When Mn5Al (space group C2/m) is calculated with DFT (r2SCAN), the density is 5.80 g/cm³, the energy above competing phases is 8 meV/atom, the cohesive energy is 3.40 eV/atom and the states at Fermi level is 0.52 per eV per atom.
We ran r2SCAN+rVV10 on Cu2MgSiSeS3 (space group Pmn21) and found that its calculated Kane energy of the transition across the least direct gap is 0.79 eV.